{"formula": "180° DW on (31-40) in wurtzite-type LiI", "case": "stepped IDB* (a kink each 3½ cells), propagating through movement of those kinks", "xc": "HSE06 on r²SCAN+rVV10 geometries", "remark": "not checked against measurements; small changes of the gap are unreliable", "calculated electronic band gap (of a single domain, on the supercell's k-mesh) [eV]": 5.4, "calculated electronic band gap (with the walls, on the supercell's k-mesh) [eV]": 5.4, "VBM position relative to the single-domain VBM [eV]": 0.03, "conduction-band edge shift relative to a single domain [eV]": 0.00}
{"formula": "CoAl", "sg": "Pm-3m", "case": "F migration by the interstitial mechanism, at the highest saddle for diffusion in three dimensions, F next to 2 Al and 3 Co", "xc": "r2SCAN meta-GGA", "remark": "run without spin, though r2SCAN would give the crystal moments; rough, from a coarse k-mesh", "relaxation volume [Å^3]": 14.2}
{"formula": "PtSb2Zr6", "sg": "P-62m, No. 189", "case": "r2SCAN lattice parameters and atomic positions", "xc": "r2SCAN meta-GGA", "product of bulk resistivity and electron mean free path for current along a, with constant mean free path [×10⁻¹⁶ Ω m²]": 52.4, "ρ₀λ product along c (constant mean free path approximation) [×10⁻¹⁶ Ω m²]": 7.69, "constant-mean-free-path ρλ (harmonic mean over the three principal axes) [×10⁻¹⁶ Ω m²]": 17.8}
{"formula": "amorphous SiO2 surface with an OH density of 4.1 nm⁻²", "case": "reaction O-H* + MoCl5 → O-MoCl4* + HCl at a full inhibitor layer of trimethoxy(propyl)silane (bound by Si(nPr)(OMe)3 + H* → SiC5H13O2* + CH4O; 2.8 per nm²), 1.45 nm² surface unit cell, gas-phase pressure of 10 Pa", "xc": "transition-state theory on optB88-vdW//r²SCAN+rVV10", "remark": "not checked against measurements; a higher saddle may lie on the way; one patch of a glass that a learned potential made; the slab has a lower form; with estimated vibrations", "log10 of the net turnover frequency in s⁻¹ at 250 °C, neglecting competing reactions": -23.7, "log10 of the net turnover frequency in s⁻¹ at 400 °C, neglecting competing reactions": -18.5, "log10 of the net turnover frequency in s⁻¹ at 550 °C, neglecting competing reactions": -15.2}